First-principles data

GaN in P63mc, No. 186, extrinsic-type stacking fault on the (0001) plane | r2SCAN (remark: not checked against measurements) | fault energy per unit area: 79.5 mJ/m² | unrelaxed fault energy: 80.2 mJ/m²